First-principles data

Crystal & System & Functional & Remark & Result \\
\hline
GaN (space group P6_3mc) doped with 9.2×10²⁰ cm⁻³ of Cd replacing 2.08% of the Ga atoms & without spin-orbit coupling, periodic arrangement of neutral dopant atoms, undoped bulk r2SCAN cell dimensions & TASK on r²SCAN geometries & not checked against measurements & E$_V$ − E$_F$ 0.077 eV; depth of E$_F$ below the CB edge 2.972 eV \\
GaN (P63mc) with Mg on 2.78% of the Ga sites (1.2×10²¹ cm⁻³) & periodic array of neutral dopants, at the undoped r2SCAN lattice, no spin-orbit coupling & TASK on r²SCAN geometries & not checked against measurements & E$_V$ − E$_F$ 0.139 eV; depth of E$_F$ below the CB edge 3.166 eV \\
2H-MoSe2 (P63/mmc) with As on 2.08% of the Se sites (6.7×10²⁰ cm⁻³) & bulk layered crystal, periodic array of neutral dopants, at the undoped r2SCAN+rVV10 lattice, no spin-orbit coupling & r²SCAN on r²SCAN+rVV10 geometries & not checked against measurements; the sampled k-points may miss some valleys & E$_V$ − E$_F$ 0.262 eV; depth of E$_F$ below the CB edge 1.206 eV \\
B-doped Ge (Fd-3m, 8.1×10²⁰ cm⁻³, 1.85 at.% substitutional B) & non-SOC calculation, ordered array of neutral impurities, host at its undoped r2SCAN lattice constants, conduction band edge defined at L & LAK on r²SCAN geometries & not checked against measurements & hole Fermi energy (E$_v$ − E$_F$) with the acceptors replaced by host atoms and their holes compensated by jellium 0.357 eV \\
heavily doped InAs (F-43m) with 3.12% substitution of In by Cd ([Cd] = 5.6×10²⁰ cm⁻³) & ordered doping with neutral centers, lattice parameters constrained to undoped r2SCAN+rVV10 values, excluding spin-orbit coupling & r2SCAN & not checked against measurements & hole Fermi energy (E$_v$ − E$_F$) with the acceptors replaced by host atoms and their holes compensated by jellium 0.181 eV \\
heavily doped InAs (F-43m) with 1.56% substitution of As by Ge ([Ge] = 2.8×10²⁰ cm⁻³) & ordered doping with neutral centers, lattice parameters constrained to undoped r2SCAN+rVV10 values, excluding spin-orbit coupling & TASK on r²SCAN geometries & not checked against measurements & hole Fermi energy (E$_v$ − E$_F$) with the acceptors replaced by host atoms and their holes compensated by jellium 0.119 eV \\
GaN (P63mc) with Zn on 2.08% of the Ga sites (9.2×10²⁰ cm⁻³) & periodic array of neutral dopants, at the undoped r2SCAN lattice, no spin-orbit coupling & LAK on r²SCAN geometries & not checked against measurements & hole Fermi energy (E$_v$ − E$_F$) with the acceptors replaced by host atoms and their holes compensated by jellium 0.133 eV \\
heavily doped SiGe (F-43m) with 3.7% substitution of Ge by Al ([Al] = 8.7×10²⁰ cm⁻³) & ordered alloy, neutral dopants in a periodic supercell, undoped r2SCAN lattice parameters, without SOC & r2SCAN & not checked against measurements & Fermi level position below the VBM in a rigid-band model of the undoped host with the same number of holes 0.328 eV; N(E$_F$) of the undoped host with rigid bands at the same hole concentration 4.3e+21 per eV per cm³ \\
B-doped Si (Fd-3m, 9.2×10²⁰ cm⁻³, 1.85 at.% substitutional B) & without spin-orbit coupling, periodic arrangement of neutral dopant atoms, undoped bulk r2SCAN cell dimensions & TASK on r²SCAN geometries & not checked against measurements & E$_V$ − E$_F$ 0.322 eV; depth of E$_F$ below the CB edge 1.327 eV \\
InP (space group F-43m) doped with Cd to 1.2×10²¹ cm⁻³ (6.25% substitution of In) & ordered doping with neutral centers, lattice parameters constrained to undoped r2SCAN+rVV10 values, excluding spin-orbit coupling & r2SCAN & not checked against measurements & E$_V$ − E$_F$ 0.249 eV; depth of E$_F$ below the CB edge 1.313 eV \\
3C-SiC (space group F-43m) doped with 1.5×10²¹ cm⁻³ B occupying 3.12% of the C sites & without spin-orbit coupling, periodic arrangement of neutral dopant atoms, undoped bulk r2SCAN cell dimensions & r2SCAN & not checked against measurements & E$_V$ − E$_F$ 0.127 eV; depth of E$_F$ below the CB edge 1.628 eV \\
heavily doped SiGe (F-43m) with 3.12% substitution of Ge by In ([In] = 7.3×10²⁰ cm⁻³) & ordered alloy, neutral dopants in a periodic supercell, undoped r2SCAN lattice parameters, without SOC & TASK on r²SCAN geometries & not checked against measurements & hole Fermi energy (E$_v$ − E$_F$) with the acceptors replaced by host atoms and their holes compensated by jellium 0.329 eV \\
P-4m2 Si$_3$Ge doped with 1.5×10²¹ cm⁻³ Al (12.5% of the Ge sites) & ordered alloy, neutral dopants in a periodic supercell, undoped r2SCAN lattice parameters, without SOC & r2SCAN & not checked against measurements & hole Fermi energy (E$_v$ − E$_F$) with the acceptors replaced by host atoms and their holes compensated by jellium 0.428 eV \\
Ge (Fd-3m) with Al on 0.463% of the Ge sites (2.0×10²⁰ cm⁻³) & periodic array of neutral dopants, at the undoped r2SCAN lattice, no spin-orbit coupling, conduction band edge taken at L & TASK on r²SCAN geometries & not checked against measurements & E$_V$ − E$_F$ 0.167 eV; depth of E$_F$ below the CB edge 0.947 eV \\
hexagonal WS$_2$ (2H, P63/mmc) with 6.25% P occupancy of the S site (2.3×10²¹ P atoms/cm³) & layered bulk, periodic dopants (q = 0), undoped r2SCAN+rVV10 cell, w/o SOC & LAK on r²SCAN+rVV10 geometries & not checked against measurements & hole Fermi energy (E$_v$ − E$_F$) with the acceptors replaced by host atoms and their holes compensated by jellium 0.765 eV \\
2H-MoS$_2$ (P63/mmc) substitutionally doped with phosphorus to 3.7×10²⁰ cm⁻³ (1% of the sulfur sites) & layered bulk, periodic dopants (q = 0), undoped r2SCAN+rVV10 cell, w/o SOC & TASK on r²SCAN+rVV10 geometries & not checked against measurements & E$_V$ − E$_F$ 0.226 eV; depth of E$_F$ below the CB edge 1.407 eV \\
hexagonal WSe$_2$ (2H, P63/mmc) with 6.25% As occupancy of the Se site (2.0×10²¹ As atoms/cm³) & layered bulk, periodic dopants (q = 0), undoped r2SCAN+rVV10 cell, w/o SOC & TASK on r²SCAN+rVV10 geometries & not checked against measurements; the sampled k-points may miss some valleys & hole Fermi energy (E$_v$ − E$_F$) with the acceptors replaced by host atoms and their holes compensated by jellium 0.468 eV \\
Si3Ge (P-4m2) with Al on 2.08% of the Si sites (7.5×10²⁰ cm⁻³) & ordered alloy, periodic array of neutral dopants, site beside 2 Si and 2 Ge, at the undoped r2SCAN lattice, site symmetry mm2, no spin-orbit coupling & TASK on r²SCAN geometries & not checked against measurements; another form is close in energy, and other methods may prefer it & E$_V$ − E$_F$ 0.297 eV; depth of E$_F$ below the CB edge 1.003 eV \\
InAs (F-43m) with Si on 6.25% of the As sites (1.1×10²¹ cm⁻³) & periodic array of neutral dopants, at the undoped r2SCAN+rVV10 lattice, no spin-orbit coupling & TASK on r²SCAN geometries & not checked against measurements & Fermi level position below the VBM in a rigid-band model of the undoped host with the same number of holes 0.292 eV; N(E$_F$) of the undoped host with rigid bands at the same hole concentration 6.1e+21 per eV per cm³ \\
Si (Fd-3m) with Ga on 1.85% of the Si sites (9.2×10²⁰ cm⁻³) & periodic array of neutral dopants, at the undoped r2SCAN lattice, no spin-orbit coupling & TASK on r²SCAN geometries & not checked against measurements & hole Fermi energy (E$_v$ − E$_F$) with the acceptors replaced by host atoms and their holes compensated by jellium 0.323 eV \\
InP (F-43m) with C on 1.56% of the P sites (3.1×10²⁰ cm⁻³) & periodic array of neutral dopants, at the undoped r2SCAN+rVV10 lattice, no spin-orbit coupling & TASK on r²SCAN geometries & not checked against measurements & Fermi level position below the VBM in a rigid-band model of the undoped host with the same number of holes 0.116 eV; N(E$_F$) of the undoped host with rigid bands at the same hole concentration 4e+21 per eV per cm³ \\
GaN (P63mc) with Mg on 6.25% of the Ga sites (2.7×10²¹ cm⁻³) & periodic array of neutral dopants, at the undoped r2SCAN lattice, no spin-orbit coupling & HSE06 on r²SCAN geometries & not checked against measurements & Fermi level position below the VBM in a rigid-band model of the undoped host with the same number of holes 0.280 eV; N(E$_F$) of the undoped host with rigid bands at the same hole concentration 1.5e+22 per eV per cm³ \\
heavily doped SiGe (F-43m) with 0.926% substitution of Ge by In ([In] = 2.2×10²⁰ cm⁻³) & ordered alloy, neutral dopants in a periodic supercell, undoped r2SCAN lattice parameters, without SOC & LAK on r²SCAN geometries & not checked against measurements & hole Fermi energy (E$_v$ − E$_F$) with the acceptors replaced by host atoms and their holes compensated by jellium 0.134 eV \\
GaAs (F-43m) with Ge on 6.25% of the As sites (1.4×10²¹ cm⁻³) & periodic array of neutral dopants, at the undoped r2SCAN lattice, no spin-orbit coupling & LAK on r²SCAN geometries & not checked against measurements & E$_V$ − E$_F$ 0.305 eV; depth of E$_F$ below the CB edge 1.630 eV \\
2H-WS$_2$ (P63/mmc) substitutionally doped with niobium to 3.7×10²⁰ cm⁻³ (2% of the tungsten sites) & layered bulk, periodic dopants (q = 0), undoped r2SCAN+rVV10 cell, w/o SOC & TASK on r²SCAN+rVV10 geometries & not checked against measurements & hole Fermi energy (E$_v$ − E$_F$) with the acceptors replaced by host atoms and their holes compensated by jellium 0.279 eV \\
GaAs (F-43m) with C on 3.7% of the As sites (8.1×10²⁰ cm⁻³) & periodic array of neutral dopants, at the undoped r2SCAN lattice, no spin-orbit coupling & r2SCAN & not checked against measurements & Fermi level position below the VBM in a rigid-band model of the undoped host with the same number of holes 0.251 eV; N(E$_F$) of the undoped host with rigid bands at the same hole concentration 5.1e+21 per eV per cm³ \\
4H-SiC:B (P63mc, 1.56% of Si sites, [B] = 7.6×10²⁰ cm⁻³) & dopants: neutral and periodic, site: hexagonal, neighbors: 4 C, lattice: undoped r2SCAN, site symmetry: 3m, SOC: off & LAK on r²SCAN geometries & not checked against measurements; another form is close in energy, and other methods may prefer it & Fermi level position below the VBM in a rigid-band model of the undoped host with the same number of holes 0.137 eV; N(E$_F$) of the undoped host with rigid bands at the same hole concentration 8.4e+21 per eV per cm³ \\
3C-SiC (space group F-43m) doped with 1.5×10²¹ cm⁻³ Ga occupying 3.12% of the Si sites & without spin-orbit coupling, periodic arrangement of neutral dopant atoms, undoped bulk r2SCAN cell dimensions & LAK on r²SCAN geometries & not checked against measurements & E$_V$ − E$_F$ 0.136 eV; depth of E$_F$ below the CB edge 2.228 eV \\
3C-SiC (space group F-43m) doped with 1.5×10²¹ cm⁻³ Al occupying 3.12% of the Si sites & without spin-orbit coupling, periodic arrangement of neutral dopant atoms, undoped bulk r2SCAN cell dimensions & LAK on r²SCAN geometries & not checked against measurements & Fermi level position below the VBM in a rigid-band model of the undoped host with the same number of holes 0.163 eV; N(E$_F$) of the undoped host with rigid bands at the same hole concentration 1.3e+22 per eV per cm³ \\
heavily doped SiGe (F-43m) with 3.12% substitution of Ge by Al ([Al] = 7.3×10²⁰ cm⁻³) & ordered alloy, neutral dopants in a periodic supercell, undoped r2SCAN lattice parameters, without SOC & TASK on r²SCAN geometries & not checked against measurements & hole Fermi energy (E$_v$ − E$_F$) with the acceptors replaced by host atoms and their holes compensated by jellium 0.329 eV \\
2H-MoSe$_2$ (P63/mmc) substitutionally doped with niobium to 5.0×10²⁰ cm⁻³ (3.12% of the molybdenum sites) & layered bulk, periodic dopants (q = 0), undoped r2SCAN+rVV10 cell, w/o SOC & r²SCAN on r²SCAN+rVV10 geometries & not checked against measurements; the sampled k-points may miss some valleys & hole Fermi energy (E$_v$ − E$_F$) with the acceptors replaced by host atoms and their holes compensated by jellium 0.239 eV \\
InAs (F-43m) with Si on 3.7% of the As sites (6.6×10²⁰ cm⁻³) & periodic array of neutral dopants, at the undoped r2SCAN+rVV10 lattice, no spin-orbit coupling & r2SCAN & not checked against measurements & hole Fermi energy (E$_v$ − E$_F$) with the acceptors replaced by host atoms and their holes compensated by jellium 0.203 eV \\